Simulation summary

Crystal; Space group; Case; Functional; Remark; Energy of the pair relative to the two isolated defects [eV]
Ca₂Mg₂₅Sc₁₈Ru₉; Cmmm, no. 65; middle dopant pair; PET-OMAD-S (machine-learned potential); -; -0.137
Mg₁₂CSe₁₁; P1, no. 1; two dopants in close proximity; r²SCAN; doubtful: the cells may be in different spin or electronic states, so their differences needn't come from the stated change; -0.811
BaNb6AgO9; I212121; far pair; HSE; doubtful: it includes the strain energy of another functional's geometry; 0.164
Ga₈Al₄As₂BiSb₉; P3m1, no. 156; middle dopant pair; HSE; doubtful: it includes the strain energy of another functional's geometry; -0.062